Calculated properties

When AgPd2AuF8 (space group #2) is calculated with r²SCAN+rVV10, the hole mass (normal to the bc plane) is 2.9 m_e, the hole mass (at 5° from the normal to the ab plane) is 4.4 m_e and the hole mass (at 4° from b) is 13 m_e.